* Mg replacing Cu at the (101)[010] STGB in θ-CuAl2, most stable site, one solute atom per 0.92 nm²: DFT (r2SCAN) (remark: a lower structure of the clean boundary exists) shortest Mg-Cu distance from the solute 2.54 Å, shortest Mg-Al distance from the solute 2.67 Å, Voronoi volume of the Mg solute 17.0 Å³